Computed values

Q: What does DFT (r2SCAN) give for As-site P at the 30° Ga-core Shockley partial in gallium monoarsenide (F4̄3m) (Burgers vector 1/6⟨112⟩, line along ⟨110⟩, glide plane (111), core structure: glide set, with its core atoms paired along the line, one defect per 16.0 Å of line)?
A: The distance from P to its nearest atom (in the bulk, charge 0) is 2.39 Å, the Löwdin charge of P (in the bulk, charge 0) is -0.07 e and the relaxation volume (in the bulk, charge 0) is -5.4 Å³.